Within PBEsol ΔSCF on r2SCAN+rVV10 geometries, an N atom (in CuH3N2; bonded to H, N and Cu) of the adsorbed product of the step O-Cu(hfac)* + N2H4 → O-Cu(NHNH2)* + Hhfac (earlier: Cu(hfac)2 binds at O-H and loses hfac as Hhfac) on α-cristobalite SiO2(101) with 4.9 Q³ silanols/nm² (at a coverage of 0.61/nm²) (remark: its lab check passed, but had no case like this; the product may have lower forms; less sure, as electrons probably drifted into a level that the hole pulls down; about the mean of a spin-split line) is found to have a core-level N 1s binding energy (from the vacuum level of the adsorbate-free surface, calibrated to one measured line) of 405.98 eV.